r2SCAN predicts that Mg₄TeO₃ in No. 186 (remark: doubtful: the cell and its end members may not have kept one structure) has an energy relative to the composition-weighted average of MgTe and MgO in their P63mc forms of 240.6 meV/atom.